Computed values

Formula, Functional, Remark, Energy change on exchange with a surface atom [eV]
Au adatom on Nb(100), r2SCAN+rVV10, -, 0.979
Mn adatom on Au(100), r2SCAN+rVV10, -, -0.265
single Mo adatom on one pseudomorphic layer of Ru grown on Pt(111), GGA-PBEsol, the added element's arrangement is assumed, -0.524